We ran HSE on FeCo4Pt6Ni (space group Pmm2) (remark: doubtful: the cell isn't fully relaxed) and found that its theoretical band gap is 0.00 eV.
When KTlZn2P2 (space group P-3m1) is calculated with r²SCAN, the formation energy is -0.36 eV per atom.
When HHgOF (space group Pmn2_1) (keeping the HCdOF lattice) is calculated with QSGW, the theoretical smallest direct gap is 3.168 eV.
We ran MACE-MPA-0 (machine-learned potential) on Fe2Pt7 (space group P-31m) (+0.5% [0001] uniaxial strain) and found that its volume is 15.1 Å³ per atom.
We ran LDA on ZrTi2VC4 (space group C2/m) ((001) plane strained biaxially by -2.4%) and found that its energy relative to the unstrained cell is 23.45 meV/atom and its mean in-plane stress, positive in tension is -15.97 GPa.
When La2Rh4PdBi3 (space group P-4m2) is calculated with HSE, the formation energy is -0.74 eV per atom.
We ran evGW@r²SCAN on Rb4Mg2SnSi (space group Amm2) and found that its theoretical band gap is 0.70 eV.
When CuAl2-type AgIn2 (-0.75% [001] uniaxial strain) is calculated with HSE, the theoretical band gap is 0.00 eV. In the lab, unstrained AgIn2 (C16, I4/mcm) shows a band gap of 0 eV (a metal, no gap).